DFT results

crystal; symmetry; system; method; remark; result
HfCoSi; P4/nmm; neutral Si-on-Co antisite, 24-atom cell; r²SCAN; -; near-Fermi-level density of states (DOS, window half-width ≈ 0.4 eV) 0.515 states/eV per atom
MnPdNiGa; I-4m2; Si substituting for Ga, 12.5% Si; r2SCAN+rVV10; -; "near-Fermi-level density of states (DOS, window half-width ≈ 0.4 eV) 0.381 states/eV per atom; degree of spin polarisation around E_F -2.61 %; total spin moment m_s of the cell 35.77 Bohr magnetons; largest atomic spin magnetic moment 3.920 Bohr magnetons"
orthorhombic Sr₅Pd₂Sn; Fmmm; neutral antisite Sn on the Pd sublattice, calculated in a cell of 32 atoms; HSE06; -; near-Fermi-level density of states (DOS, window half-width ≈ 0.4 eV) 0.454 states/eV per atom
tetragonal YZn₂Al₂; I4/mmm; -; BLYP; -; near-Fermi-level density of states (DOS, window half-width ≈ 0.4 eV) 0.286 states/eV per atom
rhombohedral CaInB₂O₆; R3̄; substitutional Zn on the In site, 1 out of 4; r2SCAN+SOC; -; near-Fermi-level density of states (DOS, window half-width ≈ 0.4 eV) 0.469 states/eV per atom
monoclinic VSnSe₄; P2/m; -; LDA; -; "near-Fermi-level density of states (DOS, window half-width ≈ 0.4 eV) 0.673 states/eV per atom; degree of spin polarisation around E_F 41.51 %; largest atomic spin magnetic moment 0.822 Bohr magnetons"
monoclinic La₈PdSn₂; C2/m; -; r²SCAN; doubtful: it relaxed to a cell whose proportions differ from the given one's by over 8%; "near-Fermi-level density of states (DOS, window half-width ≈ 0.4 eV) 1.041 states/eV per atom; G_VRH 12.42 GPa; isotropic Young's modulus in the Voigt–Reuss–Hill (VRH) scheme 33.60 GPa; polycrystalline Poisson's ratio ν (Hill average) 0.352; longitudinal wave velocity of the polycrystalline aggregate 2.846 km/s; transverse elastic wave velocity in the polycrystal 1.359 km/s"
tetragonal CaMg₂Pd₉; P4/mmm; substitutional In on the Mg site, 1 out of 4; r²SCAN; -; near-Fermi-level density of states (DOS, window half-width ≈ 0.4 eV) 0.772 states/eV per atom
D019 Fe₃Ga; P6₃/mmc; substitutional Mg on the Fe site, 1 out of 18; GGA-PBEsol; -; "near-Fermi-level density of states (DOS, window half-width ≈ 0.4 eV) 0.786 states/eV per atom; degree of spin polarisation around E_F -17.20 %; total spin moment m_s of the cell 35.6 Bohr magnetons; largest atomic spin magnetic moment 2.195 Bohr magnetons"
tetragonal Hf₂Ti₂BiSb; I4mm; -; HSE06; -; near-Fermi-level density of states (DOS, window half-width ≈ 0.4 eV) 0.487 states/eV per atom
monoclinic SrLa₅Au₆; C2/m; substitutional Pt on the Au site (next to 6 Au, 6 La and 2 Sr), 1 out of 18; mBEEF; -; near-Fermi-level density of states (DOS, window half-width ≈ 0.4 eV) 0.736 states/eV per atom
CsCl-type IrAl; -; -; WC; -; near-Fermi-level density of states (DOS, window half-width ≈ 0.4 eV) 0.382 states/eV per atom
orthorhombic TiRuSi; Pnma; -; optB88-vdW; -; near-Fermi-level density of states (DOS, window half-width ≈ 0.4 eV) 0.583 states/eV per atom
MoCoSi; F-43m; Ni substituting for Co, 1 in 8; GGA-PBEsol; doubtful: the average over energy may be far from the value at the Fermi level itself, and can even change the other way; near-Fermi-level density of states (DOS, window half-width ≈ 0.4 eV) 1.200 states/eV per atom
tetragonal RuRh₅Pd₂; I4/mmm; neutral antisite Rh on the Pd sublattice, calculated in a cell of 32 atoms; LDA; -; near-Fermi-level density of states (DOS, window half-width ≈ 0.4 eV) 1.307 states/eV per atom
orthorhombic Ti₅B₆; Cmmm; substitutional Mo on the Ti site (site 3 of 3), 1 out of 20; r²SCAN; doubtful: the average over energy may be far from the value at the Fermi level itself, and can even change the other way; near-Fermi-level density of states (DOS, window half-width ≈ 0.4 eV) 0.397 states/eV per atom
orthorhombic Co₃Ni₃Si₄; Pmm2; -; r2SCAN+rVV10; -; "near-Fermi-level density of states (DOS, window half-width ≈ 0.4 eV) 0.548 states/eV per atom; degree of spin polarisation around E_F -19.87 %; largest atomic spin magnetic moment 1.301 Bohr magnetons"
monoclinic ordered Fe₂Se₀.₅S₂.₅; C2; -; PBEsol+SOC; -; "near-Fermi-level density of states (DOS, window half-width ≈ 0.4 eV) 0.733 states/eV per atom; formation energy referenced to the R3̄c phases of Fe₂Se₃ and Fe₂S₃ 8.417 meV/atom"
monoclinic Sr₅Ca₂; C2/m; neutral missing Sr atom (site 3 of 3), calculated in a cell of 28 atoms; r²SCAN; -; near-Fermi-level density of states (DOS, window half-width ≈ 0.4 eV) 1.217 states/eV per atom
tetragonal Mg₂LaPt₂; P4/mmm; neutral missing Mg atom, calculated in a cell of 30 atoms; r²SCAN; -; near-Fermi-level density of states (DOS, window half-width ≈ 0.4 eV) 0.489 states/eV per atom
monoclinic SrCuMnSe₃; P2₁/m; neutral missing Se atom (next to 3 Mn), calculated in a cell of 24 atoms; GGA-PBEsol; -; "near-Fermi-level density of states (DOS, window half-width ≈ 0.4 eV) 0.304 states/eV per atom; degree of spin polarisation around E_F 58.92 %; total spin moment m_s of the cell 18 Bohr magnetons; largest atomic spin magnetic moment 3.990 Bohr magnetons"
tetragonal Nb₅Te₄; I4/m; substitutional Na on the Nb site (12-fold site), 1 out of 15; r2SCAN+SOC; -; near-Fermi-level density of states (DOS, window half-width ≈ 0.4 eV) 0.621 states/eV per atom
rhombohedral Ti₃NbN; R3̄m; substitutional vanadium on the Nb site, 1 out of 7; HSE03; -; near-Fermi-level density of states (DOS, window half-width ≈ 0.4 eV) 0.507 states/eV per atom
HfTiAu2; C2/m; -; LDA; -; "near-Fermi-level density of states (DOS, window half-width ≈ 0.4 eV) 1.058 states/eV per atom; degree of spin polarisation around E_F 8.16 %; largest atomic spin magnetic moment 0.697 Bohr magnetons"